| formula | symmetry | system | theory | remark | result |
|---|---|---|---|---|---|
| PdPtZr6(100) | I4/mmm, no. 139 | 7.0 Å slab | DFT (PBEsol) | - | E_surf 1.84 J/m^2 |
| AgF6Hg | P-1, no. 2 | - | DFT (r2SCAN) | - | density of electronic states g(E) within roughly 0.4 eV on either side of the Fermi level 0.242 states/eV per atom |
| Sc2AsSb | P63/mmc | Te substituting for Sb, 1 in 8 | DFT (PBEsol) | doubtful | density of electronic states g(E) within roughly 0.4 eV on either side of the Fermi level 0.358 states/eV per atom |
| Cr6LaS8 | R-3, no. 148 | Cl(S) (3-fold site), 1 of 16 replaced | rVV10 | - | density of electronic states g(E) within roughly 0.4 eV on either side of the Fermi level 0.412 states/eV per atom |
| Hf2Se4Te2Ti | C2/m, no. 12 | Y(Hf), 1 of 6 replaced | r2SCAN+D3(BJ) | - | density of electronic states g(E) within roughly 0.4 eV on either side of the Fermi level 0.226 states/eV per atom |
| CdZnO2 | Cmc21 | (010) surface, 12.6 Å film | HSE12 | doubtful: it includes the strain energy of another functional's geometry | E_surf 1.10 J/m^2 |
| Cs2PdH2 | Pnnm | Pt substituting for Pd, 1 in 6 | SevenNet-0+D3(BJ) (machine-learned potential) | - | substitution energy E_sub -0.04 eV |
| C5Si4Ti | Imm2, no. 44 | N(C) (next to 4 Si), 1 of 25 replaced | DFT (r2SCAN) | - | substitution energy E_sub -0.84 eV |
| AlB2-type hafnium diboride | P6/mmm, no. 191 | Te(B), 1 of 16 replaced | DFT (r2SCAN) | - | substitution energy E_sub 10.22 eV |
| Cu15PdSr16 | P-6m2, no. 187 | - | r2SCAN+SOC | - | density of electronic states g(E) within roughly 0.4 eV on either side of the Fermi level 0.551 states/eV per atom |
| C4Hf5N(010) | Immm, no. 71 | 4.6 Å slab | DFT (r2SCAN) | - | density of electronic states g(E) within roughly 0.2 eV on either side of the Fermi level 0.232 states/eV per atom |
| Ge3SeSn2Te4 | Cm, no. 8 | neutral Vac(Te) (site 1 of 4), relative to the pure elements, supercell of 30 atoms | optPBE-vdW | doubtful: it includes the strain energy of another functional's geometry | formation energy E_f 2.14 eV |
| Fe2RuSc3Si3 | Amm2, no. 38 | - | r2SCAN+SOC | - | density of electronic states g(E) within roughly 0.4 eV on either side of the Fermi level 0.585 states/eV per atom; largest atomic spin magnetic moment 1.178 Bohr magnetons; maximum absolute local orbital moment 0.030 Bohr magnetons |
| Al4InIr5 | P4/mmm, no. 123 | - | DFT (PBEsol) | - | density of electronic states g(E) within roughly 0.2 eV on either side of the Fermi level 0.245 states/eV per atom; shear modulus (VRH average) 108.3 GPa; Young's modulus E in the Hill approximation 281.1 GPa; elastic stiffness coefficient c11 398.6 GPa; elastic stiffness coefficient c12 132.2 GPa; elastic stiffness coefficient c13 171.8 GPa |
| SrRh4Ga6 | P-6m2 | - | DFT (PBEsol) | - | a-axis length 7.354 Å; unit cell dimension c 3.850 Å |
| Pt3Rh(100) | I4/mmm, no. 139 | 5.8 Å slab | hybrid DFT (HSE06) | - | theoretical E_g 0.00 eV |